## wurtzite GaN (P63mc), As on N's site next to Ca on Ga's site, charge 0, spin 1/2, about C3v symmetry, nucleus: Ga with 3 N at 1.91 to 1.95 Å and 1 As at 2.28 Å, 2.28 Å from the atom with the most spin, mean of 3 alike
HSE results
remark: the isotropic part lacks core polarization
principal ⁶⁹Ga hyperfine value (smallest in size): -46.6 MHz
principal ⁶⁹Ga hyperfine value (middle in size): -54.0 MHz
principal ⁶⁹Ga hyperfine value (largest in size): -54.5 MHz